formula  symmetry  method  remark  maximum zone-center phonon frequency (no LO-TO splitting) [cm^-1]
YMn2Ga4  I4/mmm, No. 139  PBEsol  without LO-TO splitting  268